Computed values

monoclinic BiPt2SbAs2 (P2_1, #4) | HSE06 | electronic DOS in a window of about ±0.4 eV centered on the Fermi energy 0.101 states/eV per atom
rhombohedral ordered Ta0.2Nb0.8C (R-3m, #166), neutral Ta_Nb defect (site 1 of 2), 40-atom cell | MVS | electronic DOS in a window of about ±0.4 eV centered on the Fermi energy 0.334 states/eV per atom
SrSn4 (C2/c), Sb substituting for Sn (11-fold site), 1 in 24 | HSE06 | electronic DOS in a window of about ±0.4 eV centered on the Fermi energy 0.412 states/eV per atom
α-Ti2O3, Li_Ti defect, 1 in 16 | r2SCAN+rVV10 | electronic DOS in a window of about ±0.4 eV centered on the Fermi energy 0.392 states/eV per atom